compound & space group & case & method & remark & step dipole per period along the edge (positive values lower the work function) [D] \\
\hline
Cu & #225 & loosely packed step along the [11-2] direction on the (111) facet, no reconstruction, monolayer-high, from the (354) vicinal surface with 10.1 Å wide terraces & RPBE on rescaled PBEsol geometries & such dipoles came out smaller than the few measured ones & 0.260 \\